DFT results

Crystal  System  Theory  Remark  E_B(O 1s) − ⟨E_B(O 1s, defect-free film)⟩ [eV]
amorphous InGaZnO4 of low density (5.53 g/cm³)  O atom (neighbours In at 2.10 Å (which has 5 O), In at 2.17 Å (5 O), In at 2.26 Å (6 O), In at 2.35 Å (6 O); 2.31 Å from the defect) at an O vacancy (charge +2; the missing O was bonded to 2 In and 2 Ga; nearest metals In at 2.3 Å, Ga at 2.5 Å, In at 2.6 Å, Ga at 3.0 Å and Ga at 3.3 Å)  r²SCAN ΔSCF  not checked against measurements; a learned potential made the glass; without the cell's charged background, about 0.2 eV higher per unit of positive charge  0.29